{"formula": "H-covered GaN(0001)", "case": "neutral B atom on Ga's site, H on three top atoms in four, 1.05 nm² cell", "xc": "r2SCAN+rVV10", "remark": "this method missed its lab check", "segregation energy from the fifth atomic layer to the top atomic layer (a covered site) (negative if favourable) [eV]": -0.43, "segregation energy from the fifth atomic layer to the top atomic layer (a threefold site) (negative if favourable) [eV]": -1.04, "relative energy of the impurity in the third vs. the fifth atomic layer (negative if the third is more stable) [eV]": -0.20}
{"formula": "H-covered AlN(0001)-2×2 with N adatoms", "case": "neutral In atom on Al's site, 1.00 nm² cell", "xc": "rev-vdW-DF2//r2SCAN+rVV10", "remark": "r2SCAN+rVV10 missed its lab check", "segregation energy from the fifth atomic layer to the top atomic layer (a covered site) (negative if favourable) [eV]": -0.68, "segregation energy from the fifth atomic layer to the top atomic layer (a site that bears an adatom) (negative if favourable) [eV]": -1.00, "segregation energy from the fifth atomic layer to the third atomic layer (negative if favourable) [eV]": -1.03}
{"formula": "H-terminated GaN(0001)-(2×2) with N adatoms", "case": "neutral Sc atom on Ga's site, 1.05 nm² cell", "xc": "ωB97M-V//r2SCAN+rVV10", "remark": "r2SCAN+rVV10 missed its lab check", "segregation energy from the fifth atomic layer to the top atomic layer (a covered site) (negative if favourable) [eV]": 0.66, "segregation energy from the fifth atomic layer to the top atomic layer (a site that bears an adatom) (negative if favourable) [eV]": -0.84, "relative energy of the impurity in the third vs. the fifth atomic layer (negative if the third is more stable) [eV]": -0.66}
{"formula": "H-covered GaN(0001)-2×2 with N adatoms", "case": "neutral In atom on Ga's site, 1.05 nm² cell", "xc": "rev-vdW-DF2//r2SCAN+rVV10", "remark": "r2SCAN+rVV10 missed its lab check", "segregation energy from the fifth atomic layer to the top atomic layer (a covered site) (negative if favourable) [eV]": -0.23, "segregation energy from the fifth atomic layer to the top atomic layer (a site that bears an adatom) (negative if favourable) [eV]": -0.62, "relative energy of the impurity in the third vs. the fifth atomic layer (negative if the third is more stable) [eV]": -0.65}